DFT results

r²SCAN predicts that H_i in amorphous InGaZnO<sub>4</sub> with a low mass density of 4.75 g/cm³ (charge +1, as a hydroxyl whose O is bonded to Ga at 1.81 Å, Zn at 1.98 Å, with the next O 2.38 Å from H) (remark: a learned potential made the glass; this method's wavenumbers just missed their lab check) has a harmonic O–H stretch wavenumber of 3731 cm^-1, a r(O–H) of 0.966 Å and a net Bader charge of H of 0.62 e.
ωB97M-V//ωB97X-D3(BJ) predicts that the gas-phase dissociation SnCl4(PH3)⁺ (in loosely held pieces) → SnCl4 + PH3⁺ (remark: not checked against measurements; DFT may falsely share the charge between the ion's pieces) has a fragmentation energy at 0 K of 0.68 eV.
optB88-vdW//rev-vdW-DF2 gives dissociation of adsorbed MoO<sub>2</sub>Cl into MoOCl* and O* on Si-terminated Mo<sub>3</sub>Si(110) (remark: this method puts whole depositions too far uphill) an energy change of the surface reaction, each species adsorbed on its own of 0.12 eV.
PBEsol + transition-state theory with r2SCAN vibrations gives V_ZrV_Al in Al<sub>3</sub>Zr<sub>4</sub> in P6/mmm, No. 191 (remark: the same calculation in r2SCAN missed its lab check on diffusion in compounds) a log10 of the defect diffusivity in the basal plane in cm²/s at 300 °C of -14.3.
harmonic transition-state theory on optB88-vdW//rev-vdW-DF2 gives the reaction Al(CH3)Cl2* → Al(CH3)Cl* + Cl* on Al/Ir-terminated IrAl(110) (remark: the same calculation in rev-vdW-DF2 missed its lab check on barriers) a log10 of the forward rate coefficient in s⁻¹ at 200 °C of 9.8, a log10 of the forward rate coefficient in s⁻¹ at 300 °C of 10.4, a log10 of the forward rate coefficient in s⁻¹ at 400 °C of 10.8, a log10 of the reverse rate constant in s⁻¹ at 300 °C, per site at unit coverages of 10.6 and a log10 of the probability of reaction per surface impingement from the gas at 300 °C of 0.0.
ωB97M-V/SMD//B3LYP-D4 predicts that the third transition state in the aqueous cleavage of the Si-N bond of Si(CH3)2(NH2)-NHSiH3 (a cluster model of SiCN) by HF (3 further explicit waters, etchant at 1 mol/L, associative path; at this point: Si-N breaks and H transfer) has a Wiberg bond index (WBI) for the Si-N bond to the departing group of 0.32, an intrinsic atomic orbital (IAO) charge on the Si center of 1.65 e and a leaving N atom charge (IAO) of -0.95 e.
CCSD(T)//ωB97X-D3(BJ) gives gaseous PtBr2 (name: platinum dibromide) (remark: not checked against measurements) an IP_vert of 10.13 eV, an EA (vertical) of 3.50 eV, an EA (adiabatic) of 3.62 eV and a VDE (anion) of 3.75 eV.
r²SCAN predicts that O on N's site in InAl7N8 in Cm (an ordered alloy, on the 4b site with 3 Al + 1 In neighbours at a mean 1.92 Å) has a Bader charge on O for defect charge state q = +1 of -1.69 e.
r²SCAN gives Mn in an interstitial position (Mn<sub>i</sub>) in C in Fd-3m, No. 227 (in the lowest form on its migration path) (remark: this method missed its lab check) a relaxation volume in charge state 0 of 16.2 Å^3.
ωB97M-V//ωB97X-D3(BJ) gives the gas-phase electron-impact dissociative ionization e + NSi<sub>2</sub>H<sub>6</sub> → SiH<sub>3</sub>NSiH<sub>2</sub>⁺ + H + 2e (parent molecule: disilylaminyl radical) (remark: not checked against measurements) a 0 K thermochemical limit for the reaction of 10.54 eV.
RPBE//rev-vdW-DF2 gives the elementary step CH<sub>3</sub>C(C)CHC(C)CH* + O* → CH<sub>3</sub>C(C)CHC(C)C* + OH* on Ru(0001) (remark: not checked against measurements) an energy change of the surface reaction, each species adsorbed on its own of 0.70 eV.
r2SCAN-D4//ωB97X-D3(BJ) predicts that the electron-induced loss of a singly charged oxygen cation from gas-phase POBr<sub>2</sub> leaving neutral PBr<sub>2</sub> and 2 free electrons (remark: not checked against measurements) has a 0 K thermochemical limit for the reaction of 18.71 eV.
r2SCAN on HSE06 geometries predicts that Ti on Hf's site in HfZrO4 in Pc (polar orthorhombic phase, Hf and Zr in alternate (001) planes, charge -1, spin 1/2, about C1 symmetry, nucleus: O with 2 Zr at 2.11 to 2.22 Å, 1 Ti at 2.14 Å and 1 Hf at 2.23 Å, 2.14 Å from the atom with the most spin) has an electric quadrupole interaction constant eQV_zz/h of O-17 of -1.55 MHz and a site spin magnetisation (Voronoi-cell integration) of 0.004 electrons.
r2SCAN on HSE06 geometries gives substitutional B on the Si site (B<sub>Si</sub>) in zircon-type HfO<sub>4</sub>Si (charge 0, spin 1/2, about Cs symmetry, nucleus: B with 4 O at 1.45 to 1.63 Å, part of the defect, 1.63 Å from the atom with the most spin) a C<sub>Q</sub>(¹¹B) of 1.61 MHz and a site spin magnetisation (Voronoi-cell integration) of -0.017 electrons.
LC-ωPBE-D3(BJ)/SMD//B3LYP-D4 with no outer waters predicts that the aqueous conversion of [Fe(C4H5NO4)(H2O)3]⁺ (octahedral, sextet, ligand bound by 1 amine N and 2 carboxyl O) to [Fe(C4H5NO4)(H2O)4]⁺ (capped trigonal prismatic, sextet, ligand bound by 1 amine N and 2 carboxyl O) (balanced by liquid water; ligand, in any protonation state: iminodiacetate) (remark: not checked against measurements) has a change in standard Gibbs free energy at 25 °C of 31.5 kJ mol⁻¹.
r2SCAN+rVV10//rev-vdW-DF2 gives H loss from cyclo[CH<sub>2</sub>CH<sub>2</sub>CH<sub>2</sub>CH<sub>2</sub>CHCH]* to the surface, giving cyclo[CH<sub>2</sub>CH<sub>2</sub>CH<sub>2</sub>CHCHCH]* + H*, on N/Ti-terminated TiN(100) (remark: not checked against measurements) an energy change of the surface reaction, each species adsorbed on its own of 0.35 eV.
r²SCAN gives an O atom (bonded to 3 In and 1 Zn; to 3 In without the defect; 2.36 Å from the defect) at an O vacancy (charge +2; the missing O was bonded to 2 In, 1 Ga and 1 Zn; nearest metals Zn at 1.9 Å, Ga at 2.0 Å, In at 2.4 Å, In at 2.6 Å and Ga at 3.3 Å) in amorphous In-Ga-Zn oxide (In:Ga:Zn = 2:1:2) (remark: such values missed their lab check; a learned potential made the glass) a ¹⁷O quadrupole coupling constant (C_Q) of 2.60 MHz and an EFG asymmetry parameter η of 0.86.
r2SCAN+rVV10 gives baddeleyite-type TiO2 (stress-free, space group P21/c) (remark: not checked against measurements; the baddeleyite-type cell is probably only metastable; the baddeleyite-type cell's phonons weren't tested) a lattice constant along the shortest axis of 4.784 Å, a middle lattice parameter of 4.860 Å, a longest lattice parameter of 5.015 Å, a formula unit volume V<sub>fu</sub> of 28.73 Å^3 and a maximum ionic displacement relative to the ideal sites of 0.03 Å.
r2SCAN-D4//rev-vdW-DF2 gives gaseous Zn2(C6H12NS2)4 in the saturated vapor over solid Zn2(C6H12NS2)4 (C6H12NS2 has SMILES CCN(C(=S)[S-])C(C)C) (molecular crystal, space group P21/c, 2 formula units per primitive cell) (remark: the same calculation in rev-vdW-DF2 missed its lab check on differences between like compounds; melting and decomposition are ignored; this method overstates metal-organics' vapor pressures, on average over tenfold) a mole fraction in the saturated vapor at a total pressure of 1 Torr of 6.5e-07.
HSE06 on r2SCAN geometries predicts that interstitially incorporated Ir in amorphous Si<sub>3</sub>N<sub>4</sub> (mean over cells' lowest sites) (remark: not checked against measurements; a learned potential made the glass; the guest binds to a flaw of the glass in some cells; charge or spin leaves the guest in some cells; an electronic state is unsure) has a transition level ε(3+/2+) measured from the VBM of 0.71 eV.
rev-vdW-DF2//r2SCAN+rVV10 gives the reaction MoO2Cl2 → MoO2Cl* + Cl* at a full inhibitor layer of ethanethiol (bound by EtSH → C2H5S* + ½ H2; 5.9 per nm²) on bare Mo(110) (1.54 nm² cell) (remark: not checked against measurements; the top may be a constrained point on the way into the layer) a saddle-point energy relative to the isolated reactants of 0.16 eV.
HSE06-D3(BJ)//r2SCAN+rVV10 with a ωB97M-V cluster correction predicts that the reaction H2Se(g) → SeH* + H* (dissociative adsorption) at two bonded surface atoms (bare Ge and bare Ge) on otherwise H-covered Ge(110) (1.36 nm² cell) (remark: not checked against measurements) has a reactant adsorption energy (negative if bound) of -0.78 eV and a ΔE<sub>rxn</sub> from the separated reactants to the product of -2.14 eV.
transition-state theory on rev-vdW-DF2//r2SCAN+rVV10 predicts that the reaction O-H* + MoO2Cl2 → O-MoO2Cl* + HCl at a full inhibitor layer of aniline (bound by aniline + OH* → C6H6N* + H2O; 4.5 per nm²), less one molecule per cell, on a-Al<sub>2</sub>O<sub>3</sub> slab with 7.2 surface OH per nm² (1.11 nm² cell, gas at 10 Pa) (remark: not checked against measurements; a structure isn't fully relaxed; from a constrained structure, not a true saddle; one patch of a glass that a learned potential made; the slab has a lower form; with estimated vibrations) has a lg(r<sub>net</sub> / s⁻¹) per site, competing pathways excluded, T = 250 °C of -2.5, a lg(r<sub>net</sub> / s⁻¹) per site, competing pathways excluded, T = 400 °C of -2.2 and a lg(r<sub>net</sub> / s⁻¹) per site, competing pathways excluded, T = 550 °C of -2.0.
RPBE-D3//r2SCAN+rVV10 predicts that acetic acid adsorbed on amorphous Si2N2O with 1.7 NH2, 3.4 OH and 3.4 NH per nm² (coverage 0.85 per nm², intact) (remark: not checked against measurements; one small patch, and a learned potential made the glass; the surface is metastable, as it has a lower form) has an electronic adsorption energy ΔE<sub>ads</sub>, exothermic negative of -0.92 eV.
RPBE-D3//r2SCAN+rVV10 gives CF<sub>2</sub> on 2×1-reconstructed Si<sub>0.5</sub>Ge<sub>0.5</sub>(100) with both atoms of each dimer capped by one H (coverage 0.82 per nm², intact) (remark: not checked against measurements; one random arrangement of the alloy; at best metastable, as a reacted form is lower in r2SCAN+rVV10) an electronic adsorption energy ΔE<sub>ads</sub>, exothermic negative of -0.11 eV.
rev-vdW-DF2 predicts that the reaction Ni(dmap)2(g) + 2 SiH3CH3(g) → NiSi2(s) + 2 CH3CHCHN(CH3)CH3(g) + 2 CO(g) + 7 H2(g) (dmap: 1-dimethylamino-2-propoxide) (remark: this method missed its lab check, putting depositions too far uphill) has a reaction energy from total electronic energies of 3.75 eV, a reaction free energy at 200 °C with each gas at 1 bar of -2.68 eV, a reaction free energy at 300 °C with each gas at 1 bar of -3.79 eV and a reaction free energy at 400 °C with each gas at 1 bar of -4.91 eV.
PBE0-D3(BJ)//ωB97X-D3(BJ) gives the gas-phase reaction RuCp2 + SiF(OSiH3)3 → RuCpF + Si(OSiH3)3(cyclo[CHCHCHCHCH]) (second reactant: a molecular model of a fluoride; surface modeled: silica) (remark: not checked against measurements) a singlet TS enthalpy at 298 K with respect to the isolated reactants (step 1 of 2) of 224.9 kJ mol⁻¹.
detailed balance with unit sticking on RPBE//rev-vdW-DF2 gives atomic Cl adsorbed on Si-terminated C49-TiSi2(021) (axes a < c < b) (remark: the same calculation in rev-vdW-DF2 missed its lab check on binding energies) a log10 k<sub>des</sub> (s⁻¹) at 200 °C of -19.5, a log10 k<sub>des</sub> (s⁻¹) at 300 °C of -13.6 and a log10 k<sub>des</sub> (s⁻¹) at 400 °C of -9.5.
harmonic transition-state theory on r2SCAN+rVV10//rev-vdW-DF2 gives the reaction Al(Me-amd)* → Al* + Me-amd* on Ir(111) (Me-amd: N,N'-dimethylacetamidinate) (remark: the same calculation in rev-vdW-DF2 missed its lab check on barriers) a log10 of the forward rate coefficient in s⁻¹ at 200 °C of 1.6, a log10 of the forward rate coefficient in s⁻¹ at 300 °C of 3.0, a log10 of the forward rate coefficient in s⁻¹ at 400 °C of 4.1 and a log10 of the reverse rate constant in s⁻¹ at 300 °C, per site at unit coverages of 8.5.
r2SCAN on HSE06 geometries predicts that H in an interstitial position (H<sub>i</sub>) in c-BN (charge 0, spin 1/2, about C3v symmetry, nucleus: B with 4 N at 1.54 to 1.57 Å, 2.23 Å from the atom with the most spin, mean of 3 alike) has a C<sub>Q</sub>(¹¹B) of -0.22 MHz and a site spin magnetisation (Voronoi-cell integration) of 0.021 electrons.
r2SCAN+rVV10//rev-vdW-DF2 predicts that AlH(CH<sub>3</sub>)F_ad → Al(CH<sub>3</sub>)F_ad + H_ad on Al-terminated γ-TiAl (110) (remark: this method puts whole depositions too far uphill; the slab's lower magnetic state isn't used) has an energy change of the surface reaction, each species adsorbed on its own of -0.52 eV.
r2SCAN-D4//ωB97X-D3(BJ) predicts that the gas-phase dissociative electron attachment e⁻ + InMe(hfac) → In(hfac)⁻ + CH3 (hfac: hexafluoroacetylacetonato) (remark: not checked against measurements) has a 0 K thermochemical limit for the reaction of -1.06 eV.